Calculated properties

Q: What does DFT (r2SCAN) give for Hf2GeSb in No. 194?
A: The hafnium 5d occupation number per atom is 3.0, the DOS-weighted average of E − E_F over occupied Hf 5d states is -2.66 eV, the germanium 4s occupation number per atom is 1.3, the DOS-weighted average of E − E_F over occupied Ge 4s states is -9.10 eV, the germanium 4p occupation number per atom is 3.2 and the DOS-weighted average of E − E_F over occupied Ge 4p states is -2.87 eV.

Task: estimate the DFT (r2SCAN) result for Pt4Pd2V in No. 12.
Answer: vanadium 3d occupation number per atom 3.7, DOS-weighted average of E − E_F over occupied V 3d states -2.22 eV, palladium 4d occupation number per atom 9.2, DOS-weighted average of E − E_F over occupied Pd 4d states -3.24 eV, platinum 5d occupation number per atom 8.9 and DOS-weighted average of E − E_F over occupied Pt 5d states -3.47 eV

Q: What does DFT (r2SCAN) give for AgCu2Pd in No. 225?
A: The palladium 4d occupation number per atom is 9.5, the DOS-weighted average of E − E_F over occupied Pd 4d states is -2.84 eV, the copper 3d occupation number per atom is 9.8, the DOS-weighted average of E − E_F over occupied Cu 3d states is -2.39 eV, the silver 4d occupation number per atom is 9.8 and the DOS-weighted average of E − E_F over occupied Ag 4d states is -5.15 eV.

Q: What does DFT (r2SCAN) give for CuIrK2H6 in No. 164?
A: The hydrogen 1s occupation number per atom is 1.3 and the H 1s-band center vs. VBM (occupied states) is -4.19 eV.

Q: What does r2SCAN+rVV10 give for La2Pd2Se in R-3m?
A: The lanthanum 5d occupation number per atom is 1.9, the DOS-weighted average of E − E_F over occupied La 5d states is -2.85 eV, the lanthanum 4f occupation number per atom is 0.2, the DOS-weighted average of E − E_F over occupied La 4f states is -2.54 eV, the palladium 4d occupation number per atom is 9.3 and the DOS-weighted average of E − E_F over occupied Pd 4d states is -3.19 eV.

Task: estimate the DFT (r2SCAN) result for In2Au8Y in No. 12.
Answer: yttrium 4d occupation number per atom 2.1, DOS-weighted average of E − E_F over occupied Y 4d states -3.19 eV, gold 5d occupation number per atom 9.7, DOS-weighted average of E − E_F over occupied Au 5d states -4.65 eV, indium 5s occupation number per atom 1.4 and DOS-weighted average of E − E_F over occupied In 5s states -5.89 eV

Task: estimate the r2SCAN+rVV10 result for 3R-ZrCl2 in R3m.
Answer: zirconium 4d occupation number per atom 2.8, Zr 4d-band center vs. VBM (occupied states) -2.76 eV, chlorine 3p occupation number per atom 5.3 and Cl 3p-band center vs. VBM (occupied states) -5.83 eV

Task: estimate the DFT (r2SCAN) result for CsEuZnO3 in Cmcm.
Answer: zinc 3d occupation number per atom 9.9, Zn 3d-band center vs. VBM (occupied states) -5.83 eV, oxygen 2p occupation number per atom 5.1 and O 2p-band center vs. VBM (occupied states) -2.37 eV

Q: What does DFT (r2SCAN) give for GaNiHf4 in No. 97?
A: The gallium 4p occupation number per atom is 2.6 and the DOS-weighted average of E − E_F over occupied Ga 4p states is -2.73 eV.

Q: What does DFT (r2SCAN) give for Zn2AgBO4 in No. 121?
A: The oxygen 2p occupation number per atom is 5.2 and the O 2p-band center vs. VBM (occupied states) is -4.17 eV.

Q: What does r2SCAN+rVV10 give for AlGaIn2Se6 in No. 15?
A: The indium 5s occupation number per atom is 1.0, the In 5s-band center vs. VBM (occupied states) is -5.69 eV, the indium 5p occupation number per atom is 1.6, the gallium 4s occupation number per atom is 1.0, the Ga 4s-band center vs. VBM (occupied states) is -7.11 eV and the gallium 4p occupation number per atom is 1.7.

Task: estimate the DFT (r2SCAN) result for LaSc3Al8 in R3m.
Answer: lanthanum 5d occupation number per atom 2.7, DOS-weighted average of E − E_F over occupied La 5d states -2.12 eV, lanthanum 4f occupation number per atom 0.2, DOS-weighted average of E − E_F over occupied La 4f states -1.38 eV, scandium 3d occupation number per atom 1.8 and DOS-weighted average of E − E_F over occupied Sc 3d states -1.39 eV